First-principles data

crystal & symmetry & case & functional & result \\
\hline
RuNbO4 & Cmmm & +3.6% uniaxial strain along [100] & LDA & energy relative to the unstrained structure 11.92 meV atom⁻¹; σ$_{uniaxial}$ (tensile > 0) 4.751 GPa \\
ordered Ge$_{0.25}$Si$_{0.75}$O$_2$ & Cmmm & uniaxial [010] strain of -1.5% & PET-OMat-S (machine-learned potential) & energy relative to the unstrained structure 2.948 meV atom⁻¹; σ$_{uniaxial}$ (tensile > 0) -7.567 GPa \\
GaBS2 & P-6m2 & -2.4% biaxial strain in the (0001) plane & rev-vdW-DF2 & energy relative to the unstrained structure 14.32 meV atom⁻¹; average in-plane stress (tensile positive) -5.696 GPa \\
ordered Ge$_{0.5}$Si$_{2.5}$N$_4$ & Pm & uniaxial [100] strain of +0.8% & CHGNet 0.3.0 (machine-learned potential) & energy relative to the unstrained structure 0.443 meV atom⁻¹; σ$_{uniaxial}$ (tensile > 0) 1.606 GPa \\
Y$_3$Sc$_2$In$_3$N$_8$ & Pm & uniaxial [010] strain of +1.5% & PBE & energy relative to the unstrained structure 1.013 meV atom⁻¹; σ$_{uniaxial}$ (tensile > 0) 1.166 GPa \\
Cu & Fm-3m & +0.8% uniaxial strain along [111] & EAM (force field) & energy relative to the unstrained structure 0.452 meV atom⁻¹; σ$_{uniaxial}$ (tensile > 0) 1.532 GPa \\
Zn$_2$AgBiO$_4$ & Pmc2$_1$ & +4.5% biaxial strain parallel to (001), zero out-of-plane strain & PET-OMAD-S (machine-learned potential) & energy relative to the unstrained structure 30.37 meV atom⁻¹; average in-plane stress (tensile positive) 7.044 GPa \\
RuNiAl$_2$ & P4/mmm & (110) plane strained biaxially by +1% & PET-MAD-S 1.6 (machine-learned potential) & energy relative to the unstrained structure 2.985 meV atom⁻¹; average in-plane stress (tensile positive) 3.712 GPa \\
ordered Cd$_{0.5}$Hg$_{0.5}$Te & P3m1 & under uniaxial strain of -3% in the [11$\bar{2}$0] direction, other dimensions fixed & PET-OMAD-S (machine-learned potential) & energy relative to the unstrained structure 5.731 meV atom⁻¹; σ$_{uniaxial}$ (tensile > 0) -1.818 GPa \\
Ca$_2$H$_3$PO$_6$ & P$\bar{6}$2m & uniaxial [0001] strain of +2.4% & r2SCAN & energy relative to the unstrained structure 1.920 meV atom⁻¹; σ$_{uniaxial}$ (tensile > 0) 2.431 GPa \\
PbCdTe$_2$ & R$\bar{3}$m & +1.5% biaxial strain parallel to (0001), zero out-of-plane strain & LDA & energy relative to the unstrained structure 4.808 meV atom⁻¹; average in-plane stress (tensile positive) 1.728 GPa \\
TiSiO$_4$ & F$\bar{4}$3m & [110]–[001] shear strain: +3.6% & PBE & energy relative to the unstrained structure 2.904 meV atom⁻¹; shear stress σ$_s$ 1.246 GPa \\
high-temperature clinoenstatite (MgSiO3) & C2/c & +3% biaxial strain in the (001) plane, other dimensions held & rigid-ion Morse (force field) & energy relative to the unstrained structure 10.42 meV atom⁻¹; average in-plane stress (tensile positive) 4.437 GPa \\
MgCdZn$_2$S$_4$ & P3m1 & +2% biaxial strain parallel to (0001), zero out-of-plane strain & PBEsol & energy relative to the unstrained structure 7.671 meV atom⁻¹; average in-plane stress (tensile positive) 2.761 GPa \\
Ruddlesden–Popper Sr$_2$FeO$_3$F & - & (001) plane strained biaxially by -0.5% & MACE-MPA-0 (machine-learned potential) & energy relative to the unstrained structure 0.413 meV atom⁻¹; average in-plane stress (tensile positive) -0.913 GPa \\
ordered Ge$_{0.625}$Sn$_{0.375}$ & P3m1 & under uniaxial strain of -3.6% in the [0001] direction, other dimensions fixed & GFN1-xTB (tight binding) & energy relative to the unstrained structure 13.38 meV atom⁻¹; σ$_{uniaxial}$ (tensile > 0) -4.489 GPa \\
ordered Ga$_{0.8}$Al$_{0.2}$N & R3m & [1$\bar{1}$00]–[0001] shear strain: +3.38% & GFN1-xTB (tight binding) & energy relative to the unstrained structure 2.165 meV atom⁻¹; shear stress σ$_s$ 1.599 GPa \\
ordered InP$_{0.5}$As$_{0.5}$ & I$\bar{4}$2d & uniaxial [001] strain of +1.5% & GFN1-xTB (tight binding) & energy relative to the unstrained structure 0.720 meV atom⁻¹; σ$_{uniaxial}$ (tensile > 0) 0.556 GPa \\
CsRbFe$_4$As$_4$ & Cmmm & (100) plane strained biaxially by -2.4% & PET-OMat-S (machine-learned potential) & energy relative to the unstrained structure 6.382 meV atom⁻¹; average in-plane stress (tensile positive) -2.101 GPa \\
PtNiO$_4$ & C2/m & (100) plane strained biaxially by -2% & PBE+D3(BJ) & energy relative to the unstrained structure 11.15 meV atom⁻¹; average in-plane stress (tensile positive) -7.942 GPa \\
CoNi2Cu & C2/m & +2% biaxial strain in the (001) plane, other dimensions held & EAM (force field) & energy relative to the unstrained structure 9.928 meV atom⁻¹; average in-plane stress (tensile positive) 6.615 GPa \\
ordered InP$_{0.8}$Sb$_{0.2}$ & I$\bar{4}$m2 & uniaxial [100] strain of -1% & PBEsol & energy relative to the unstrained structure 0.670 meV atom⁻¹; σ$_{uniaxial}$ (tensile > 0) -0.786 GPa \\
Sn2S3Se & P3m1 & +1.5% biaxial strain in the (11-20) plane & PET-OMat-S+D3(BJ) (machine-learned potential) & energy relative to the unstrained structure 2.287 meV atom⁻¹; average in-plane stress (tensile positive) 1.014 GPa \\
W$_3$MoS$_7$Se & P3m1 & (0001) plane strained biaxially by -1% & GFN1-xTB (tight binding) & energy relative to the unstrained structure 2.432 meV atom⁻¹; average in-plane stress (tensile positive) -2.280 GPa \\